Simulation summary

1. YAgS₂ (P3m1, #156): DFT-PBEsol elastic-constant Debye temperature TD 237.7 K
2. LuNbN₂ (P6₃/mmc, #194): DFT-HSE06 elastic-constant Debye temperature TD 623.0 K
3. RbAu₃Te₂ (P-3m1, #164): DFT (LDA) (remark: doubtful: it relaxed to a cell whose proportions differ from the given one's by over 8%) elastic-constant Debye temperature TD 111.3 K
4. PtAg5 (P-6m2): PET-MAD-S 1.6 (machine-learned potential) elastic-constant Debye temperature TD 225.4 K
5. Y4GaSi3 (Cm): DFT-PBEsol elastic-constant Debye temperature TD 431.9 K
6. CaB₂C₂ (Pnnm, #58): DFT (LDA) elastic-constant Debye temperature TD 961.2 K
7. CsAlTe2 (C2/c): DFT-PBEsol elastic-constant Debye temperature TD 113.5 K
8. TiIrSi₂ (Pmc2₁, #26): DFT-PBEsol elastic-constant Debye temperature TD 384.8 K
9. Sr₂Ag₂SiGe (P4mm, #99): DFT-PBEsol elastic-constant Debye temperature TD 247.5 K
10. Ga₇AsSb₆ (R3m, #160): DFT-PBEsol elastic-constant Debye temperature TD 261.6 K
11. MgZn₂Se₃ (P3m1, #156): DFT-PBEsol elastic-constant Debye temperature TD 255.0 K
12. SrPdZn (P-6m2, #187): DFT-PBEsol elastic-constant Debye temperature TD 216.7 K
13. Na₂Sb₂STe₂Se (P1, #1): DFT-PBEsol elastic-constant Debye temperature TD 169.4 K
14. AuPd (P-6m2, #187): DFT-PBEsol elastic-constant Debye temperature TD 236.3 K
15. NiTa2O6 (C2/m): DFT-PBEsol elastic-constant Debye temperature TD 352.1 K
16. Na₄AuI₂Cl (P2/m, #10): DFT-PBEsol elastic-constant Debye temperature TD 167.2 K